DFT results

[TM] SnGeSTe in Pm, -3% uniaxial strain along [010]: calculated band gap = 0.29 eV
[SevenNet-l3i5 (machine-learned potential)] monoclinic GaIn3N2As2 in Cm, #8: K0 = 71 GPa
[r2SCAN meta-GGA] tetragonal CdRb2SiTe4 in I-42m, #121: Debye temperature ΘD from the average sound velocity = 144.4 K
[MACE-MPA-0 (machine-learned potential)] rhombohedral CaB2GeO6 in R-3, #148: lowest zone-centre optic mode frequency (negative when imaginary) = 171.0 cm⁻¹
[PBEsol+DMFT] tetragonal TaTiPb2O6 in P4/mmm, #123: largest screened d-shell local moment in the paramagnetic phase = 0.305 Bohr magnetons, largest instantaneous d-shell magnetic moment = 1.286 Bohr magnetons, quasi-particle mass in units of the bare band mass = 1.459
[HSE06 hybrid DFT] trigonal RhSrO6Br in P312, #149, constrained to the SrRhO6I lattice (remark: doubtful: two programs disagree under PBEsol): average distance from each atom to its closest neighbor = 1.932 angstrom, mean bond length between the Br site and its 6 nearest neighbours = 1.828 angstrom
[MACE-MPA-0 (machine-learned potential)] Co2CuPtNi2Si6 in Pm: enthalpy of formation = -0.32 eV per atom
[GLLB-SC] monoclinic Ga3Al2N3As2 in C2, #5, under biaxial strain of -3% in the (001) plane: calculated band gap = 1.70 eV
[DFT (PBEsol)] hexagonal LiICl2 in P63/mmc, #194, pressure: 2 GPa: volume = 24.3 A^3/atom
[SG4] cubic SnPtSr in P213, #198: enthalpy of formation = -0.76 eV per atom
[PET-OMAD-S (machine-learned potential)] triclinic InNaAs in P-1, #2: K0 = 30 GPa
[HSE06 hybrid DFT] C13H11Br2N2Sb in Cm: calculated band gap = 2.99 eV
[DFT (PBEsol)] tetragonal VPO5 in P4/nmm, #129, initially P4/n: Hill shear modulus = 33.12 GPa, Young's modulus (Voigt–Reuss–Hill average) = 81.77 GPa, stiffness matrix element C11 = 256.7 GPa, stiffness matrix element C12 = 86.53 GPa, stiffness matrix element C13 = 15.91 GPa
[r²SCAN+D4] triclinic C14H16Cl2N2O6 in P-1, #2, under biaxial strain of +2.4% in the (100) plane: calculated Eg^dir = 1.613 eV
[r2SCAN meta-GGA] Pb2Sc2O5 in C2/m: volume = 15.6 A^3/atom
[WC] cubic Ag3V in Pm-3m, #221: total magnetic moment per atom = 0.87 μB/atom
[r2SCAN meta-GGA] tetragonal TaP in I41md, #109, +1.6% [110] uniaxial strain: mean lateral strain ε_lat = -0.369 %
[r²SCAN+D3(BJ)] monoclinic ReMo2S4Se2 in Cm, #8, under biaxial strain of -1.5% in the (001) plane: volume = 18.3 A^3/atom
[PET-OMat-S (machine-learned potential)] hexagonal CoRuTa in P63/mmc, #194: lowest zone-centre optic mode frequency (negative when imaginary) = 82.24 cm⁻¹
[DFT (PBEsol)] tetragonal CoMn4Hf5 in P4/mmm, #123: total magnetic moment per atom = 0.19 μB/atom
[HSE06 hybrid DFT] monoclinic Ni2Ag2TeO6 in C2/m, #12: maximum local spin moment = 1.714 Bohr magnetons
[r2SCAN meta-GGA] cubic TlCr in Fd-3m, #227 (remark: doubtful): maximum local spin moment = 4.262 Bohr magnetons
[v2-sregTM] trigonal IrRu7W2 in P3m1, #156: density of states N(E) averaged over approximately EF ± 0.2 eV = 0.835 states/eV per atom
[DFT (PBEsol)] ilmenite-type NbLiO3, +2.25% strain along the [1-100] axis, no transverse cell relaxation: strain energy Es = 3.525 meV/atom, uniaxial stress (tension positive) = 4.671 GPa
[GAM] monoclinic Cd2IrSr2 in C2/m, #12: volume = 30.6 A^3/atom
[EAM (force field)] orthorhombic Ni4PdCo2Pt in Pmmm, #47, +1% strain along the [100] axis, no transverse cell relaxation: strain energy Es = 0.822 meV/atom, uniaxial stress (tension positive) = 2.210 GPa
[r2SCAN meta-GGA] CaPb3Ge2O8 in C2, +1% uniaxial strain along [010], other dimensions held (remark: doubtful): hole effective mass (harmonic mean over directions) = 1.647 m0
[MACE-MPA-0 (machine-learned potential)] cubic Cr3As in Pm-3n, #223: lowest zone-centre optic mode frequency (negative when imaginary) = 140.8 cm⁻¹
[HSE06+BSE] Hf2SnGeO8 in I-4m2, +0.75% shear strain between [110] and [001]: RI at 589 nm (incl. excitons) = 2.131
[DFT (PBEsol)] tetragonal TaCs2Br4I2 in I4/mmm, #139: volume = 36.1 A^3/atom
[DFT (PBEsol)] ilmenite-type SnZnO3: stiffness matrix element C33 = 213.1 GPa, stiffness matrix element C44 = 29.09 GPa, νH = 0.371, longitudinal sound speed in the polycrystalline material = 5.771 km/s, aggregate shear-wave velocity VS = 2.616 km/s, Debye temperature ΘD from the average sound velocity = 389.6 K
[PBEsol+D3] tetragonal Pb2ZnBeAs4 in I-42m, #121: enthalpy of formation = 0.00 eV per atom